| Compound | Symmetry | System | Theory | Remark | Result |
|---|---|---|---|---|---|
| Au₅Zn₄Al | P4/mmm | (110) slab, d_slab = 8.9 Å | WC | - | computed band gap Eg 0.0 eV |
| KNa2CrO4 | #121 | rubidium atom occupying a potassium lattice site, 1-in-4 replacement | hybrid DFT (HSE06) | - | density of states N(E) averaged over approximately EF ± 0.4 eV 0.000 states/eV per atom; net magnetic moment of the simulation cell (spin only) 4 Bohr magnetons; largest local magnetic moment (spin contribution) 0.856 Bohr magnetons |
| KTe | P63/mmc | (11-20) surface, 13.9 Å film | DFT-PBEsol | - | γ_surf 0.3 J/m^2 |
| PbMn₂Br₆ | - | Cl_Br defect (next to 3 Mn) in a sheet, site fraction 1/18 | HSE03 | - | computed largest eigenvalue gap in the neighborhood of the Fermi level 4.100 eV; computed energy gap between occupied and unoccupied states 4.100 eV; net magnetic moment of the simulation cell (spin only) 30 Bohr magnetons; largest local magnetic moment (spin contribution) 4.574 Bohr magnetons |
| RaHN | I4mm | O_N defect, site fraction 1/8 | SCAN+rVV10 | doubtful: it includes the strain energy of another functional's geometry | ΔE_sub -2.1 eV |
| HfIrSb | P4̄2m | - | HSE12s+SOC | - | density of states N(E) averaged over approximately EF ± 0.4 eV 0.130 states/eV per atom |
| Bi₂Te₂Se | P2₁/m | (010) slab, d_slab = 10.8 Å | DFT (LDA) | doubtful: it includes the strain energy of another functional's geometry | γ_surf 0.5 J/m^2 |
| HfZr₂TiN₄ | P6̄m2 | Cr_Ti defect, site fraction 1/4 | hybrid DFT (HSE06) | - | electron spin polarization in an energy window around EF -8.61 %; net magnetic moment of the simulation cell (spin only) 3.135 Bohr magnetons; largest local magnetic moment (spin contribution) 2.449 Bohr magnetons |